DFT results

1. 4H-SiC in P63mc, Au on Si's site, 4H polytype, charge 0, spin 3/2, on the hexagonal site of Si, about C3v symmetry, nucleus: Si with 4 C at 1.86 to 1.88 Å, 3.11 Å from the atom with the most spin, mean of 3 alike: PBEsol on HSE06 geometries (remark: the isotropic part lacks core polarization) ²⁹Si isotropic hyperfine coupling constant 0.83 MHz, anisotropic part b of the silicon-29 hyperfine interaction (where A∥ = a + 2b) -0.34 MHz